## indium-doped wurtzite AlN (16.7% of cation sites), (0001)-oriented film at 0% biaxial strain, single Al40In8N48 special quasirandom structure, monodomain
PBEsol results
remark: the same calculation in r2SCAN+rVV10 missed its lab check
d33,f (clamped film, out-of-plane): 4.15 pm/V

## CO on S's site in free-standing monolayer 2H-MoS2
rev-vdW-DF2 results
remark: not checked against measurements
formation energy when neutral (from graphite, O2 gas and α-S): 1.11 eV

## gas-phase dissociative ionization e⁻ + W(O)Me2 → WMe2 + O⁺ + 2 e⁻
CCSD(T)//ωB97X-D3(BJ) results
remark: not checked against measurements; a large triples correction; a ground state's spin is unsure
0 K thermochemical threshold energy: 21.22 eV

## gas-phase dissociative ionization e⁻ + Mn(MeCp)(CO) → Mn(CO) + MeCp⁺ + 2 e⁻
PBE0-D3(BJ)//ωB97X-D3(BJ) results
remark: not checked against measurements; a ground state's spin is unsure; a ligand is only loosely held, with no true bond
0 K thermochemical threshold energy: 11.17 eV

## BN [F-43m, No. 216], S on the N site (S(N)), +1 charge state, 1 × 10²⁰ defects per cm³, excluding phonon scattering by free carriers
PBEsol (partly with r²SCAN force constants) + T-matrix and Boltzmann transport results
remark: the same calculation in r2SCAN missed its lab check on dopants that give free carriers; the defect's scattering is probably a little low
200 K lattice thermal conductivity: 1070 W/(m K)
400 K lattice thermal conductivity: 409 W/(m K)
600 K lattice thermal conductivity: 310 W/(m K)

## C [Fd-3m, No. 227], Al interstitial defect (Al(i)), charge state +2, 1 unpaired electron, free-carrier scattering neglected, defect concentration 1 × 10²⁰ cm⁻³
PBEsol (partly with r²SCAN force constants) + T-matrix and Boltzmann transport results
remark: the same calculation in r2SCAN missed its lab check on dopants that give free carriers; leaves out scattering by the defect's spin or reorientation; from a small supercell, whose images affect the defect strongly
200 K lattice thermal conductivity: 1150 W/(m K)
400 K lattice thermal conductivity: 423 W/(m K)
600 K lattice thermal conductivity: 344 W/(m K)

## SiH2F2* dissociation to SiH2F* + F* on Si-terminated IrSi(011) (cell axes ordered b < a < c)
RPBE//rev-vdW-DF2 results
remark: the path may rise further; only an estimate, as no saddle converged
saddle-point energy with respect to the gaseous reactant: 0.92 eV

## monoclinic ZrO2 [P21/c], interstitial Si, in the lowest form on its migration path
PBEsol results
remark: not checked against measurements
relaxation volume at charge +4, Fermi level at the top of the valence band: 6.1 Å³
relaxation volume (charge state +4, electron reservoir at the CBM): 9.9 Å³

## amorphous InGaZnO4 (cooled at 270 K/ps), In atom (bonded to 6 O; 3.75 Å from the defect) at an O vacancy (charge 0; the missing O was bonded to 2 In and 1 Ga; nearest metals In at 1.7 Å, In at 1.8 Å, Ga at 2.4 Å, Ga at 3.5 Å and In at 3.7 Å)
r²SCAN results
remark: such values missed their lab check, which had only other elements; a learned potential made the glass; includes a lasting rearrangement of the glass
indium-115 quadrupolar coupling C_Q: 204 MHz
electric field gradient asymmetry parameter: 0.78

## gas-phase dissociation Si(vinyl)Cl2⁺ → SiCl2 + C2H3⁺
ωB97M-V//ωB97X-D3(BJ) results
remark: not checked against measurements
dissociation energy D_0: 3.71 eV

## amorphous InZnO_x (In/Zn = 1/5), O atom (bonded to 1 In and 3 Zn; 3.53 Å from the defect) at interstitial H (charge -1; as H on metal; nearest metals Zn at 1.7 Å, Zn at 1.9 Å, Zn at 2.3 Å, Zn at 2.6 Å and Zn at 3.1 Å)
r²SCAN results
remark: such values missed their lab check; a learned potential made the glass; usually not the lowest form at this charge
¹⁷O quadrupole coupling C_Q (eQV_zz/h): -1.96 MHz
electric field gradient asymmetry parameter: 0.74

## B3-type AlN with Er at 41.7% cation-site occupancy, σ = 0, single SQS configuration, Al28Er20N48
HSE06 on r²SCAN+rVV10 geometries results
remark: this method missed its lab check; 4f levels left out
theoretical bandgap (counting any defect levels): 3.43 eV

## gas-phase dissociative electron attachment e⁻ + HiPr-amd → CH3CHNHC(CH3)NCH(CH3)2 + CH3⁻, parent molecule: N,N'-diisopropylacetamidine
B2GP-PLYP-D3(BJ)//ωB97X-D3(BJ) results
remark: not checked against measurements
0 K thermochemical threshold energy: 3.44 eV

## an adlayer of atomic Si on Cu(111), 0.9 nm² cell
r²SCAN+rVV10//rev-vdW-DF2 results
average formation energy per adsorbate at a coverage of 1.1 nm⁻², relative to gas-phase SiH4 and H2: 0.35 eV
average formation energy per adsorbate at a coverage of 13.3 nm⁻², relative to gas-phase SiH4 and H2: -0.39 eV
average formation energy per adsorbate at a coverage of 14.4 nm⁻², relative to gas-phase SiH4 and H2: -0.39 eV

## C40 TaSi2 [P6222, No. 180], DFT-r2SCAN optimised crystal structure
r²SCAN + Boltzmann transport with a constant mean free path results
remark: not checked against measurements
transverse orbital magnetoresistance Δρ/ρ at Bλ = 100 T nm (averaged over three axes): 0.64 %
transverse orbital magnetoresistance Δρ/ρ at Bλ = 1000 T nm (averaged over three axes): 26 %
orbital LMR at B × MFP = 100 T nm (mean of three axes): 0.47 %
orbital LMR at B × MFP = 1000 T nm (mean of three axes): 18 %

## Li/Si co-substituted wurtzite AlN with cation-site fractions of 4.17% Li and 8.33% Si, σ = 0, single SQS configuration, Al42Si4Li2N48
HSE06 results
remark: the same calculation in r2SCAN+rVV10 missed its lab check
ion-clamped dielectric constant perpendicular to c: 4.14
out-of-plane optical dielectric constant (parallel to c): 4.31